With r2SCAN, we obtain for Ag7 Pb3 [No. 12] a shortest Ag–X distance (X in the first shell) of 2.970 Å and a distance from Ag to its farthest first-shell neighbor of 3.289 Å.
Calculations on Ag3 Cu5 [No. 10] with r2SCAN yield a shortest Ag–X distance (X in the first shell) of 2.611 Å and a distance from Ag to its farthest first-shell neighbor of 2.780 Å.
With HSE06, we obtain for Ag1 Au1 K2 P2 Rb2 [No. 6] a shortest Ag–X distance (X in the first shell) of 2.444 Å and a distance from Ag to its farthest first-shell neighbor of 2.454 Å.